We ran TASK on an As atom occupying a Zn lattice site (site 2 of 2) in 4H-zinc(II) sulfide (space group P6$_{3}$mc, hexagonal) (1 out of 16) and found that its total magnetic moment per cell is 1.008 μB and its largest single-site spin moment (m$_{max}$) is 0.388 μB. We ran PBE0 on a Bi atom occupying a Te lattice site (site 4 of 4) in Cd$_{5}$HgS$_{2}$Te$_{4}$ (space group P3m1, trigonal) (1 out of 12) (remark: doubtful: a missing or small moment may come from starting with too little spin, or none) and found that its total magnetic moment per cell is 0.000 μB and its largest single-site spin moment (m$_{max}$) is 0.000 μB.